DFT results

compound	space group	method	result
CaPdAu2Ga4	R-3m	r2SCAN	imaginary part of the interband dielectric function at 3 eV 7.5; imaginary part of the interband dielectric function at 5 eV 5.9
ZrMoB3	Cmcm	r2SCAN	imaginary part of the interband dielectric function at 3 eV 17; imaginary part of the interband dielectric function at 5 eV 11
YPd6Sn4	P-6m2	r2SCAN	imaginary part of the interband dielectric function at 3 eV 11; imaginary part of the interband dielectric function at 5 eV 7.0
MgAu5Sb	P4/mmm	r2SCAN	imaginary part of the interband dielectric function at 3 eV 7.0; imaginary part of the interband dielectric function at 5 eV 4.1
Ca4LaS5	I4/mmm	r2SCAN	imaginary part of the interband dielectric function at 3 eV 0.47; imaginary part of the interband dielectric function at 5 eV 4.3
ZrSnTe	I4/mmm	r2SCAN	imaginary part of the interband dielectric function at 0.5 eV 26; imaginary part of the interband dielectric function at 0.75 eV 9.1; imaginary part of the interband dielectric function at 1 eV 12; imaginary part of the interband dielectric function at 1.25 eV 12; imaginary part of the interband dielectric function at 1.5 eV 22; imaginary part of the interband dielectric function at 2 eV 20
BaPdCu5P2	P4/mmm	r2SCAN	imaginary part of the interband dielectric function at 3 eV 8.9; imaginary part of the interband dielectric function at 5 eV 5.4
LaRh3BAs	Cmcm	r2SCAN	imaginary part of the interband dielectric function at 3 eV 14; imaginary part of the interband dielectric function at 5 eV 8.0
BaRhIn4	Pmma	r2SCAN	imaginary part of the interband dielectric function at 3 eV 12; imaginary part of the interband dielectric function at 5 eV 6.0
AgAuSn	R-3m	r2SCAN	imaginary part of the interband dielectric function at 3 eV 15; imaginary part of the interband dielectric function at 5 eV 4.7
Th6RuSn2	P-62m	r2SCAN	imaginary part of the interband dielectric function at 0.5 eV 146; imaginary part of the interband dielectric function at 0.75 eV 91; imaginary part of the interband dielectric function at 1 eV 62; imaginary part of the interband dielectric function at 1.25 eV 43; imaginary part of the interband dielectric function at 1.5 eV 36; imaginary part of the interband dielectric function at 2 eV 21
Rh5ZnAl4	P4/mmm	r2SCAN	imaginary part of the interband dielectric function at 3 eV 13; imaginary part of the interband dielectric function at 5 eV 4.7